We ran DFT (PBEsol) on Ti4InN2S in P-6m2 (-1.2% biaxial strain in the (11-20) plane) and found that its average volume per atom is 12.7 Å³/atom.
When TaYN2O in Pmc21 (under an applied pressure of 5 GPa) is calculated with HSE06 hybrid DFT, the average volume per atom is 12.6 Å³/atom.
When InPt4La in Cmmm is calculated with MS0, the average volume per atom is 19.0 Å³/atom.
When IrTiGe in P-62m is calculated with MACE-MPA-0 (machine-learned potential), the average volume per atom is 15.4 Å³/atom.